formula, system, theory, remark, result
dissociation of adsorbed CH3I into adsorbed CH3 and I on Rh(111), -, rev-vdW-DF2, -, "TS C···I distance (bond cleavage) 2.51 angstrom; abs(ν_imag) at the TS, rigid slab 296 cm^-1; net Bader charge of the adsorbate at the transition state 0.12 e; zero-point energy contribution to the forward activation barrier -0.07 eV"
CH4 adsorbed on bare monoclinic HfO2(001), "coverage 0.95 per nm², intact", ωB97M-V//r²SCAN+rVV10, "the surface is metastable, as it has a lower form", "E_slab+ads − E_slab − E_ads,free -0.28 eV"
amorphous AlN, "reaction Al-N + NH3 → Al-NH2 + H-N of one molecule with one Al-N bond, at one 1.84 Å bond picked as typical, with the attacked Al bonded to 4 N, and the leaving N to 4 Al at angles of 85°, 126° and 129° to the bond", r²SCAN+rVV10, this method missed its lab check on reaction energies; a learned potential made the glass; other bonds change too; the search is unsure in glasses with a metal; the attacked bond doesn't fully break; includes a lasting rearrangement of the glass, "ΔGr (T = 25 °C, pi = 1 bar for every gas) 2.52 eV; ΔGr (T = 400 °C, pi = 1 bar for every gas) 3.19 eV; ΔGr (T = 900 °C, pi = 1 bar for every gas) 4.03 eV"
I⁻ + SiH2⁺ ion-pair channel of gas-phase SiH2I under electron impact, -, PBE0-D3(BJ)//ωB97X-D3(BJ), not checked against measurements, thermochemical reaction threshold ΔE(0 K) 8.50 eV